{"compound": "rhombohedral GST124 (GeSb2Te4)", "space_group": "R3m", "method": "r2SCAN+rVV10", "D_calc [g/cm3]": 6.30, "signed distance to the hull of all other phases (positive above) [meV atom⁻¹]": 15, "cohesive energy [eV per atom]": 2.91, "experiment": "GeSb2Te4 (stable, layered, R-3m): density = 6.467 g/cm³ (calculated from lattice parameters)"}
{"compound": "cubic Ba2BiScO6", "space_group": "Fm-3m", "method": "r2SCAN+rVV10", "D_calc [g/cm3]": 7.10, "signed distance to the hull of all other phases (positive above) [meV atom⁻¹]": -111, "cohesive energy [eV per atom]": 5.56}
{"compound": "hexagonal TaNb2N3", "space_group": "P6_3/mmc", "method": "r²SCAN", "D_calc [g/cm3]": 10.51, "signed distance to the hull of all other phases (positive above) [meV atom⁻¹]": 14, "cohesive energy [eV per atom]": 7.20, "DOS(E_F) [per eV per atom]": 0.12}
{"compound": "rhombohedral GaSnO2", "space_group": "R-3m", "method": "r²SCAN", "D_calc [g/cm3]": 6.90, "signed distance to the hull of all other phases (positive above) [meV atom⁻¹]": 131, "cohesive energy [eV per atom]": 4.47, "DOS(E_F) [per eV per atom]": 0.10}